Simulation summary

MoS<sub>2</sub>, Mo recoil, 2H, bonded to 6 S, 150-atom periodic cell, 0 K, lattice optimised with r2SCAN+rVV10, PKA direction about 3° off the backward extension of a bond, 42° from the closest bond, 47° off the c axis, path 1.3 Å from the S atom lying 3.8 Å ahead, E<sub>R</sub> = 27.1 eV (single run)
functional: PBEsol on r2SCAN geometries
remark: not checked against measurements
maximum potential energy along the trajectory relative to the perfect crystal: 19.12 eV

GaSb (F-43m), Ga recoil, 4-fold coordinated by Sb, 144 atoms in the cell, 0 K, knock-on direction ≈3° from [111] and 3° from an outward bond vector, Sb atom 2.6 Å ahead and 0.1 Å off that line, one run with recoil energy 14.3 eV
functional: RPBE on r2SCAN geometries
remark: not checked against measurements; the pseudopotentials are a few % off in the closest collision
maximum potential energy along the trajectory relative to the perfect crystal: 10.95 eV

GaN (P6<sub>3</sub>mc), N recoil, hexagonal wurtzite lattice, struck atom bound to 4 gallium atoms, cell of 192 atoms at 0 K, a single 20.6 eV recoil in the [0.19 0.81 -1 0.17] direction, 14° from heading straight for a bonded atom, initial line of flight missing the gallium atom 1.9 Å ahead by 0.5 Å
functional: RPBE on r2SCAN geometries
remark: not checked against measurements
maximum potential energy along the trajectory relative to the perfect crystal: 16.54 eV

AlSb (F-43m), recoiling Al atom, bonded to 4 Sb, 144-atom cell at 0 K, kicked along [0.34 0.92 -1], 49° from pointing at a bonded neighbour, on a line that passes 1.1 Å from the Al atom 4.2 Å ahead, one trajectory after a recoil of 7.57 eV
functional: r2SCAN molecular dynamics
ΔE<sub>pot</sub> at 404.6 fs (relative to the pristine crystal): 6.08 eV
ΔE<sub>pot</sub> at 609.13 fs (relative to the pristine crystal): 5.69 eV